First-principles data

Within hybrid DFT (HSE06), La2Ag3Cu in Cm is found to have a ΔH$_{f}$ of -0.3 eV/atom.
Within DFT (r2SCAN), LiScSn$_{2}$O$_{6}$ in R3, no. 146 is found to have a static dielectric constant κ of 14.